Within r2SCAN, La2Pd3PtSn2 (P3m1, trigonal) is found to have a K0 of 92 GPa.
Within r2SCAN, Ca2Zr3O8 (C2/m) is found to have a K0 of 122 GPa.
Within r2SCAN, Nb4MoFe (P4/mmm, tetragonal) is found to have a K0 of 189 GPa.
Within r2SCAN, MgRh4Zn2Si (P4/mmm, tetragonal) is found to have a K0 of 190 GPa.
Within r2SCAN, La3RhAl3Ge2 (P-62m, hexagonal) is found to have a K0 of 80 GPa.
Cu3Ag (P4/nmm) was studied in r2SCAN, where its K0 equals 142 GPa.
Within r2SCAN, CaLa6Mg5 (Cmmm, orthorhombic) is found to have a K0 of 32 GPa.
Within r²SCAN+U+rVV10, CoS2O6F2 (P-3) is found to have a K0 of 24 GPa.
MgZnIn2F6 (Fm-3m, cubic) was studied in r2SCAN, where its K0 equals 82 GPa.
Within r2SCAN, Hf3PdZn2 (P4mm) is found to have a K0 of 132 GPa.
NiV(BO3)2 (P-1, triclinic) was studied in r²SCAN+U, where its K0 equals 185 GPa.
Eu(ClO4)3 (P6_3/m, hexagonal) was studied in r2SCAN, where its K0 equals 28 GPa.